First-principles data

Crystal	Space group	Functional	Result
tetragonal Cs₂IrO₂Cl₄	I4/mmm	HSE06	calculated band gap 1.67 eV
NaInTe2	I4/mcm	r2SCAN+rVV10 shifted to the HSE06 gap	refractive index at long wavelengths 2.86; electronic permittivity 8.20; refractive index at 589 nm 3.38; birefringence at long wavelengths 0.316; birefringence at 589 nm 0.393; onset of direct absorption at 1 per μm 2.35 eV
orthorhombic CaIrGa₃Al	Pmma	r²SCAN	electrons per atom (filled shells, Al 3p) 2.0; band centre from the Fermi level (filled shells, Al 3p) -4.49 eV
rhombohedral LiMgPd₄Sn₂	R3̄m	r²SCAN	permittivity at 633 nm (ε1) -6.7; permittivity at 633 nm (ε2) 3.0